Simulation summary

Task: estimate the HISS+SOC result for In<sub>2</sub>TeS<sub>4</sub> (space group I4/m).
Answer: computed band gap E<sub>g</sub> 2.85 eV

Q: What does HISS+SOC give for Pd<sub>2</sub>CuPt<sub>3</sub>Rh<sub>3</sub>Ti<sub>3</sub> (space group P-1)?
A: The computed band gap E<sub>g</sub> is 0.00 eV.

Q: What does HISS give for a (100) slab of Pt<sub>2</sub>MgCa<sub>2</sub> (roughly 9 Å in thickness, outermost Ca sites occupied by Cd)?
A: The computed band gap E<sub>g</sub> is 0.00 eV.

Q: What does r2SCAN give for a (0001) slab of Zn<sub>3</sub>Ag<sub>3</sub>Mg (slab thickness of about 9 Å, indexed in the ordered cell, Ag atoms nearest the surface replaced with Cu)?
A: The computed band gap E<sub>g</sub> is 0.00 eV.